Compound & Symmetry & System & Theory & Remark & Surface energy [J/m²] \\
\hline
rhombohedral As$_4$GeRh$_{10}$ & R-3m & (01-15) face & r²SCAN & - & 1.6 \\
triclinic Ag$_4$Se$_2$Te & P1 & (01-2) face & r2SCAN+rVV10 & - & 0.5 \\
triclinic Mg$_4$MoO$_{16}$Ti$_5$ & P1 & (001) face & r²SCAN & may be polar & 0.9 \\
orthorhombic Dy$_2$Ir$_2$Li & Immm & (101) face & r²SCAN & - & 1.3 \\